First-principles data

crystal  symmetry  theory  calculated bandgap [eV]
tetragonal ordered Sn₀.₅Si₀.₅O₂  P4̄2₁m, #113  HSE06 hybrid DFT  4.06
HfCu2  P6/mmm  HISS  0.00